{"compound": "ZrWN2(111)", "space_group": "No. 11", "method": "DFT-r2SCAN", "surface energy [J/m2]": 1.4}
{"compound": "Ge2Si", "space_group": "No. 74", "method": "DFT-r2SCAN", "density [g/cm³]": 4.40, "energy above competing phases [meV/atom]": 8, "cohesive energy [eV/atom]": 4.13}
{"compound": "ZrTaOs2", "space_group": "No. 221", "method": "DFT-r2SCAN", "formation energy [eV/atom]": -0.4}
{"compound": "Cu2C", "space_group": "P-3m1", "method": "DFT-r2SCAN", "formation energy [eV/atom]": 0.0}
{"compound": "NiNbN2", "space_group": "No. 166", "method": "DFT-PBEsol", "magnetic moment [μB/atom]": 0.2}
{"compound": "LaCo2AlO5", "space_group": "No. 1", "method": "r2SCAN+U", "calculated least direct gap [eV]": 1.51}
{"compound": "Na2Se2O7(101)", "space_group": "No. 2", "method": "DFT-r2SCAN", "surface energy [J/m2]": 0.2}
{"compound": "Cu3FeGaRh3O9", "space_group": "No. 156", "method": "r2SCAN+U", "Young's modulus [GPa]": 142}
{"compound": "Na2CoSn5", "space_group": "No. 122", "method": "DFT-r2SCAN", "shear modulus [GPa]": 21, "Young's modulus [GPa]": 54}
{"compound": "Ru2O5", "space_group": "No. 57", "method": "r2SCAN+DMFT at 600 K, paramagnetic", "mass enhancement by DMFT": 1.27, "electronic heat capacity coefficient γ by DMFT, per formula unit [mJ/(mol K²)]": 11.2, "largest instantaneous local moment along one axis by DMFT [μB]": 1.68, "paramagnet's largest lasting local moment along one axis by DMFT [μB]": 0.29, "paramagnet's gap by DMFT [eV]": 0.0}
{"compound": "ThVN3", "space_group": "No. 161", "method": "DFT-r2SCAN", "formation energy [eV/atom]": -1.5}
{"compound": "HoCoFeCl7", "space_group": "No. 5", "method": "r2SCAN+U+rVV10", "remark": "4f moments left out; the magnetic order is undecided", "magnetic moment [μB/atom]": 0.0}